bilayer of α-In2Se3-type Ga2Te3 (fourfold side down) in AbBcA CaAbC stacking, stacking listed bottom to top, anions in uppercase; optB86b-vdW (remark: not checked against measurements; rough, as the gap is nearly or fully closed; a layer's own planes slip at some shifts, so it may keep its form only by symmetry; sensitive to the choice of valence shells); energy relative to AbBcA BcCaB stacking: 17.04 meV per unit cell; interlayer spacing between the facing atomic planes: 3.302 Å
bilayer of α-In2Se3-type Al2Te3 (fourfold side down) in AbBcA CaAbC stacking, stacking listed bottom to top, anions in uppercase; optB86b-vdW (remark: not checked against measurements; rough, as the gap is nearly or fully closed; sensitive to the choice of valence shells); energy relative to AbBcA BcCaB stacking: 8.84 meV per unit cell; interlayer spacing between the facing atomic planes: 3.466 Å